Simulation summary

At the r2SCAN level, YCuOSe in P4/nmm shows a volume of 16 Å³/atom.